Simulation summary

PBEsol run on N dopant in an asymmetrical Σ9 [1-10] (111)/(-1-15) tilt grain boundary of FCC Cu, solute concentration at the boundary of 1 atom/1.00 nm² (remark: only its sign in r2SCAN was checked against measurements) finished: change in Griffith work of interfacial separation per solute atom (Rice-Wang, negative if embrittling), solute kept at the site where cleavage finds it = -0.21 eV
PBEsol run on N at the coincidence interface of Ir(111) with Ta-terminated WC-type TaN(0001), one solute atom per 1.02 nm², matched at 16:13 surface cells, rotated by 13.9°, TaN strained by 2.7% and 2.7% (remark: the same calculation in r2SCAN missed its lab check; an idealized interface, with no sites tried inside the TaN; the conductor would break within itself first) finished: Rice-Wang strengthening energy per solute atom (positive = strengthening, negative = embrittling), solute remaining on the TaN surface = -2.48 eV
PBEsol run on In atom at the Cu/Ta2N coincidence interface with Cu(111) parallel to Ta-terminated trigonal Ta2N(0001), one solute per 0.72 nm² of interface, lattice-matched at 13:9 surface cells with a 13.9° twist, mismatch strain of -1.2% and -1.2% taken up by Ta2N (remark: the same calculation in r2SCAN missed its lab check; an idealized interface, with no sites tried inside the Ta2N; the conductor would break within itself first) finished: Δ(2γ_int) per solute atom in the Rice-Wang model, solute on the Cu fracture surface (negative = embrittling) = -0.94 eV
PBEsol run on B at the Ir Σ3 (112)[1-10] symmetric tilt GB (fcc), solute concentration at the boundary of 1 atom/0.72 nm² (remark: only its sign in r2SCAN was checked against measurements) finished: Rice-Wang change in cleavage work per impurity atom (negative when embrittling), impurity at its minimum-energy site on either cleaved surface = -0.35 eV
RPBE run on Si at the coincidence interface of Rh(111) with β-Si3N4(0001), one solute atom per 1.56 nm², matched at 25:3 surface cells, rotated by 30°, Si3N4 strained by 2% and 2% (remark: the same calculation in r2SCAN missed its lab check; an idealized interface, with no sites tried inside the Si3N4; includes a transfer of charge that parted faces wouldn't have) finished: Rice-Wang strengthening energy per solute atom (positive = strengthening, negative = embrittling), solute remaining on the Si3N4 surface = 2.21 eV
RPBE run on interstitially dissolved H at the (114)[1-10] symmetric tilt boundary in C11b WSi2, solute concentration at the boundary of 1 atom/0.82 nm² (remark: not checked against measurements) finished: Rice-Wang change in cleavage work per impurity atom (negative when embrittling), impurity at its minimum-energy site on either cleaved surface = -0.89 eV
RPBE run on Cl substituting for Al at the coincidence interface of Al3Sc(111) with Ru(0001), one solute atom per 0.87 nm², matched at 3:13 surface cells, rotated by 16.1°, Ru strained by 2.7% and 2.7% (remark: the same calculation in r2SCAN missed its lab check; an idealized interface, with no sites tried inside the Ru; the two sides sheared, so it depends on the coverage; the conductor would break within itself first) finished: Δ(2γ_int) per solute atom in the Rice-Wang model, solute on the Ru fracture surface (negative = embrittling) = -1.81 eV
RPBE run on C at the Cu(111)/TiN(111) coincidence interface with Ti-terminated TiN, one solute per 0.66 nm² of interface, lattice-matched at 4:3 surface cells with a 30° twist, mismatch strain of -2.4% and -2.4% taken up by TiN (remark: the same calculation in r2SCAN missed its lab check; an idealized interface, with no sites tried inside the TiN; the conductor would break within itself first) finished: Δ(2γ_int) per solute atom in the Rice-Wang model, solute on the Cu fracture surface (negative = embrittling) = 2.00 eV
RPBE run on Ti at the (10-12)[1-210] symmetric tilt grain boundary in hcp Ru, one solute atom per 0.69 nm² (remark: only its sign in r2SCAN was checked against measurements) finished: Rice-Wang change in cleavage work per impurity atom (negative when embrittling), impurity at its minimum-energy site on either cleaved surface = -0.06 eV
PBEsol run on Ti substituting for Co at the coincidence interface of Si-terminated CoSi2(111) with Ta-terminated WC-type TaN(0001), one solute per 0.86 nm² of interface, lattice-matched at 7:12 surface cells with a 10.9° twist, mismatch strain of -2.2% and -2.2% taken up by TaN (remark: the same calculation in r2SCAN missed its lab check; an idealized interface, with no sites tried inside the TaN; the conductor would break within itself first) finished: Rice-Wang strengthening energy per solute atom (positive = strengthening, negative = embrittling), solute remaining on the CoSi2 surface = 0.51 eV
PBEsol run on S at the Ir(111)/TiN(001) coincidence interface, one solute per 1.02 nm² of interface, lattice-matched at 16:11 surface cells with a 4.3° twist, mismatch strain of 3.6% and 0.3% taken up by TiN (remark: the same calculation in r2SCAN missed its lab check; an idealized interface, with no sites tried inside the TiN) finished: Δ(2γ_int) per solute atom in the Rice-Wang model, solute on the Ir fracture surface (negative = embrittling) = -3.37 eV
PBEsol run on interstitial F at the coincidence interface of B20 CoSi(001) with Ta-terminated WC-type TaN(0001), one solute per 1.54 nm² of interface, lattice-matched at 8:21 surface cells with a 0° twist, mismatch strain of -0.5% and -1.5% taken up by TaN (remark: the same calculation in r2SCAN missed its lab check; an idealized interface, with no sites tried inside the TaN; the interface was relaxed in a higher electronic state; the conductor would break within itself first) finished: Rice-Wang strengthening energy per solute atom (positive = strengthening, negative = embrittling), solute remaining on the TaN surface = -3.38 eV
r2SCAN run on CuAl2 (θ phase) (211) twin boundary with S on Al sites, solute concentration at the boundary of 1 atom/0.74 nm² (remark: not checked against measurements) finished: Rice-Wang change in cleavage work per impurity atom (negative when embrittling), impurity at its minimum-energy site on either cleaved surface = -1.77 eV, change in work of separation per area, solute in the most favourable surface site on either side of the fracture = -0.38 J m-2, FS segregation energy of the solute from a substitutional site in bulk CuAl2, minimum-energy site on either fracture surface (negative = bound) = -2.14 eV
RPBE run on P segregated to the coincidence interface between Ru(0001) and Ta-terminated TaN(0001) in the WC structure, one solute per 1.01 nm² of interface, lattice-matched at 16:13 surface cells with a 13.9° twist, mismatch strain of 2.2% and 2.2% taken up by TaN (remark: the same calculation in r2SCAN missed its lab check; an idealized interface, with no sites tried inside the TaN; the conductor would break within itself first) finished: Rice-Wang strengthening energy per solute atom (positive = strengthening, negative = embrittling), solute remaining on the TaN surface = -1.71 eV
PBEsol run on S substituting for Co at the coincidence interface of Si-terminated CoSi2(111) with Ru(0001), one solute atom per 0.86 nm², matched at 7:13 surface cells, rotated by 5.2°, Ru strained by 2% and 2% (remark: the same calculation in r2SCAN missed its lab check; an idealized interface, with no sites tried inside the Ru; the conductor would break within itself first) finished: Rice-Wang strengthening energy per solute atom (positive = strengthening, negative = embrittling), solute remaining on the CoSi2 surface = -1.75 eV
r2SCAN run on Cl substituting for Si at the coincidence interface of B20 CoSi(001) with bcc Ta(110), one solute atom per 1.15 nm², matched at 6:15 surface cells, rotated by 1°, Ta strained by 2.7% and -3.2% (remark: this method missed its lab check; an idealized interface, with no sites tried inside the Ta; the host has moments that may be an artifact; the interface was relaxed in a higher electronic state; the conductor would break within itself first) finished: Δ(2γ_int) per solute atom in the Rice-Wang model, solute on the Ta fracture surface (negative = embrittling) = -3.28 eV, Δ(2γ_int), solute on the Ta fracture surface = -0.46 J m-2
PBEsol run on Mo at the Ru(0001)/TiN(111) coincidence interface with Ti-terminated TiN, one solute per 1.01 nm² of interface, lattice-matched at 16:13 surface cells with a 13.9° twist, mismatch strain of 0.3% and 0.3% taken up by TiN (remark: the same calculation in r2SCAN missed its lab check; an idealized interface, with no sites tried inside the TiN; the conductor would break within itself first) finished: Δ(2γ_int) per solute atom in the Rice-Wang model, solute on the Ru fracture surface (negative = embrittling) = -0.27 eV
RPBE run on Mn at the Ir/β-Si3N4 coincidence phase boundary, (111) plane of Ir against (0001) plane of β-Si3N4, one solute per 1.60 nm² of interface, lattice-matched at 25:3 surface cells with a 30° twist, mismatch strain of 3.2% and 3.2% taken up by Si3N4 (remark: the same calculation in r2SCAN missed its lab check; an idealized interface, with no sites tried inside the Si3N4; includes a transfer of charge that parted faces wouldn't have) finished: Rice-Wang strengthening energy per solute atom (positive = strengthening, negative = embrittling), solute remaining on the Si3N4 surface = 0.93 eV
r2SCAN run on Ta located at the Σ5 (001) twist grain boundary of fcc Rh, solute concentration at the boundary of 1 atom/0.72 nm² (remark: only its sign was checked against measurements) finished: Rice-Wang change in cleavage work per impurity atom (negative when embrittling), impurity at its minimum-energy site on either cleaved surface = -0.24 eV, change in work of separation per area, solute in the most favourable surface site on either side of the fracture = -0.05 J m-2
PBEsol run on B substituting for Si at the Σ9 (221)[1-10] symmetric tilt grain boundary in fluorite CoSi2, solute concentration at the boundary of 1 atom/1.27 nm² (remark: not checked against measurements) finished: Rice-Wang change in cleavage work per impurity atom (negative when embrittling), impurity at its minimum-energy site on either cleaved surface = 0.22 eV
RPBE run on C at the Σ19 (116)[1-10] symmetric tilt grain boundary in bcc Mo, solute concentration at the boundary of 1 atom/0.61 nm² (remark: only its sign in r2SCAN was checked against measurements) finished: Rice-Wang change in cleavage work per impurity atom (negative when embrittling), impurity at its minimum-energy site on either cleaved surface = -0.21 eV
r2SCAN run on C at the coincidence interface of Ru(0001) with Ti(0001), one solute atom per 1.01 nm², matched at 16:13 surface cells, rotated by 13.9°, Ti strained by 2.2% and 2.2% (remark: this method missed its lab check; an idealized interface, with no sites tried inside the Ti; a lower, rearranged form isn't counted; the conductor would break within itself first) finished: Δ(2γ_int) per solute atom in the Rice-Wang model, solute on the Ru fracture surface (negative = embrittling) = 0.35 eV, Δ(2γ_int), solute on the Ru fracture surface = 0.06 J m-2
r2SCAN run on interfacial Mg in the Cu(111)/SiO2(0001) coincidence interface (crystalline SiO2, α-quartz structure, O-terminated), one solute per 0.66 nm² of interface, lattice-matched at 4:1 surface cells with a 0° twist, mismatch strain of 2.8% and 2.8% taken up by SiO2 (remark: this method missed its lab check; an idealized interface, with no sites tried inside the SiO2; the conductor would break within itself first; the bare oxygen-rich face may have a lower form) finished: Δ(2γ_int) per solute atom in the Rice-Wang model, solute on the Cu fracture surface (negative = embrittling) = 2.16 eV, Δ(2γ_int), solute on the Cu fracture surface = 0.52 J m-2
RPBE run on C-doped Rh(111)/bcc Ta(110) coincidence interface, A = 0.75 nm² per solute, coincidence lattice of 6:5 surface meshes, azimuthal rotation 19.5°, Ta strained by -0.4% and -2.4% (remark: the same calculation in r2SCAN missed its lab check; an idealized interface, with no sites tried inside the Ta; the conductor would break within itself first) finished: Δ(2γ_int) per solute atom in the Rice-Wang model, solute on the Ta fracture surface (negative = embrittling) = -1.10 eV
r2SCAN run on Ta at the Cu/β-Si3N4 coincidence phase boundary, (111) plane of Cu against (0001) plane of β-Si3N4, one solute per 0.50 nm² of interface, lattice-matched at 9:1 surface cells with a 0° twist, mismatch strain of -0.3% and -0.3% taken up by Si3N4 (remark: this method missed its lab check; an idealized interface, with no sites tried inside the Si3N4; the fracture surfaces are metastable; the conductor would break within itself first; includes a transfer of charge that parted faces wouldn't have) finished: Rice-Wang strengthening energy per solute atom (positive = strengthening, negative = embrittling), solute remaining on the Si3N4 surface = -1.01 eV, ΔW_sep (solute on the Si3N4 fracture surface) = -0.32 J m-2
r2SCAN run on As_Si substitutional defect at the coherent heterointerface of C54 TiSi2(001) and α-quartz SiO2(0001) (O-terminated), 1 solute atom/0.59 nm², supercell matching 1:1 surface cells, rotation θ = 0.1°, ε(SiO2) = -2.9%, -3.4%, with a < b < c (remark: this method missed its lab check; an idealized interface, with no sites tried inside the SiO2; the host has moments that may be an artifact; the conductor would break within itself first; the fracture surfaces are metastable; the bare oxygen-rich face may have a lower form) finished: Rice-Wang strengthening energy per solute atom (positive = strengthening, negative = embrittling), solute remaining on the TiSi2 surface = -0.58 eV, ΔW_sep (solute on the TiSi2 fracture surface) = -0.16 J m-2
PBEsol run on Ti at the Al Σ3 (111)[1-10] symmetric tilt GB (fcc), solute concentration at the boundary of 1 atom/0.83 nm² (remark: only its sign in r2SCAN was checked against measurements; may depend on the cell's size) finished: Rice-Wang change in cleavage work per impurity atom (negative when embrittling), impurity at its minimum-energy site on either cleaved surface = 0.18 eV
PBEsol run on Cl on the Ir site at the coincidence interface between IrAl(110) and Ta-terminated TaN(0001) in the WC structure, one solute per 1.14 nm² of interface, lattice-matched at 9:16 surface cells with a 5.9° twist, mismatch strain of -0.4% and -4.2% taken up by TaN (remark: the same calculation in r2SCAN missed its lab check; an idealized interface, with no sites tried inside the TaN; the conductor would break within itself first) finished: Rice-Wang strengthening energy per solute atom (positive = strengthening, negative = embrittling), solute remaining on the TaN surface = -3.95 eV
RPBE run on oxygen incorporated interstitially at the coincidence phase boundary between (110)-oriented RuAl and (0001)-oriented titanium, A = 1.26 nm² per solute, coincidence lattice of 10:18 surface meshes, azimuthal rotation 5.3°, Ti strained by -2.2% and -4.2% (remark: the same calculation in r2SCAN missed its lab check; an idealized interface, with no sites tried inside the Ti; a lower, rearranged form isn't counted; the conductor would break within itself first) finished: Δ(2γ_int) per solute atom in the Rice-Wang model, solute on the Ti fracture surface (negative = embrittling) = -1.74 eV
RPBE run on Si segregant at the N-terminated Cu(111)/WC-type TaN(0001) coincidence interface, one solute per 0.66 nm² of interface, lattice-matched at 4:3 surface cells with a 30° twist, mismatch strain of -0.6% and -0.6% taken up by TaN (remark: the same calculation in r2SCAN missed its lab check; an idealized interface, with no sites tried inside the TaN; the fracture surfaces are metastable) finished: Rice-Wang strengthening energy per solute atom (positive = strengthening, negative = embrittling), solute remaining on the TaN surface = -0.40 eV
PBEsol run on Ta at the Mo/β-Si3N4 coincidence phase boundary, (110) plane of Mo against (0001) plane of β-Si3N4, one solute per 1.05 nm² of interface, lattice-matched at 15:2 surface cells with a 19.5° twist, mismatch strain of 3.6% and 1.5% taken up by Si3N4 (remark: the same calculation in r2SCAN missed its lab check; an idealized interface, with no sites tried inside the Si3N4; includes a transfer of charge that parted faces wouldn't have) finished: Rice-Wang strengthening energy per solute atom (positive = strengthening, negative = embrittling), solute remaining on the Si3N4 surface = 0.62 eV
r2SCAN run on Cu at the coincidence interface of Al(111) with Al2-terminated α-Al2O3(0001), one solute atom per 0.83 nm², matched at 3:1 surface cells, rotated by 30°, Al2O3 strained by 2.8% and 2.8% (remark: this method missed its lab check; an idealized interface, with no sites tried inside the Al2O3; the interface's composition is only metastable; the fracture surfaces are metastable; the conductor would break within itself first) finished: Rice-Wang strengthening energy per solute atom (positive = strengthening, negative = embrittling), solute remaining on the Al2O3 surface = 0.52 eV, ΔW_sep (solute on the Al2O3 fracture surface) = 0.10 J m-2